DFT results

We ran HSE06 on Hf4AlPb in I422 (remark: doubtful) and found that its energy of mixing ΔE<sub>mix</sub> (reference states: Hf<sub>2</sub>Pb and Hf<sub>2</sub>Al, both in space group I4/mcm) is -32.04 meV/atom.